Simulation summary

When the reaction Ru(dmbd)(CO)3 → Ru(dmbd)(CO)2* + CO (Ru(dmbd)(CO)3 = tricarbonyl(2,3-dimethylbutadiene)ruthenium) on H-terminated Si(110) (one H per top-layer Si atom) (1.25 nm² cell) is calculated with rev-vdW-DF2//r2SCAN+rVV10 (remark: r2SCAN+rVV10 missed its lab check on barriers), the activation barrier (from the adsorbed state) is 1.61 eV and the transition-state energy (relative to the separated reactants) is 1.17 eV.

We ran r2SCAN+rVV10 on the reaction [C5H7O2]* + Ru(cymene)(chd) → [C5H7O2]Ru(cymene)* + chd (Ru(cymene)(chd) = (1,3-cyclohexadiene)(p-cymene)ruthenium) at a full inhibitor layer of acetylacetone (enol) (bound by Hacac → C5H7O2* + ½ H2; 3.4 per nm²), less one molecule per cell, on clean TiN(100) (1.78 nm² cell) (remark: not checked against measurements; a higher saddle may lie on the way; from a constrained structure, not a true saddle; its electronic state is in doubt) and found that its activation barrier (from the adsorbed state) is 2.84 eV.

We ran r2SCAN+rVV10 on the reaction C4H9S* + H* → BuSH at a full inhibitor layer of butanethiol (bound by BuSH + NH2* → C4H9S* + NH3; 3.8 per nm²) on aminated monoclinic HfO2(001), with 3.8 bridging NH2 and 3.8 bridging OH per nm² (1.06 nm² cell) (remark: this method missed its lab check on layers' densities and losses; a lower path may exist; the slab has a lower form) and found that its activation barrier is 1.10 eV.

When the reaction C2H3O2* + HCl → AcOH + Cl* at a full inhibitor layer of acetic acid (bound by AcOH + OH* → C2H3O2* + H2O; 0.7 per nm²) on methylated amorphous SiO2 (a model of SiOCH), with 2.8 Si-CH3 and 1.4 OH per nm² (1.45 nm² cell) is calculated with optB88-vdW//r2SCAN+rVV10 (remark: r2SCAN+rVV10 missed its lab check on layers' densities and losses; a higher saddle may lie on the way; one patch of a glass that a learned potential made; the saddle covers only part of the step; the slab may have a lower form), the activation barrier (from the adsorbed state) is 0.67 eV and the transition-state energy (relative to the separated reactants) is 0.25 eV.

When the reaction Si-H* + MoF6 → Si-F* + MoHF5 on (0001) surface of β-Si3N4 bearing 6.0 Si-H bonds and 6.0 NH groups per square nanometer (1.50 nm² cell) is calculated with r2SCAN+rVV10 (remark: this method missed its lab check on barriers; includes a rearrangement of the surface; the adsorbed molecule has a nearly broken bond), the activation barrier (from the adsorbed state) is 2.19 eV.

When the reaction Hf(NMe2)4 → C8H23HfN4* + H* (by C-H scission; Hf(NMe2)4 = tetrakis(dimethylamido)hafnium) on Ru(0001) with 1 ML of H in fcc hollow sites (1.01 nm² cell) is calculated with optB88-vdW//r2SCAN+rVV10 (remark: r2SCAN+rVV10 missed its lab check on barriers; from a constrained structure, not a true saddle), the activation barrier (from the adsorbed state) is 1.19 eV and the transition-state energy (relative to the separated reactants) is 0.00 eV.